* Zn3FeCr8Se16 (R3m): r²SCAN effective DOS Nv (T = 300 K) 8.4e+19 per cm³, valence-band separation Ev1 − Ev2 within the VBM spin channel 0.48 eV, energy separation between the spin-up and spin-down valence-band maxima 0.41 eV
* monoclinic InNiSr3O6 (P21/c, #14): r2SCAN+U dNN(Ni–O) 1.91 Å, dNN(In–O) 2.15 Å, dNN(Sr–O) 2.45 Å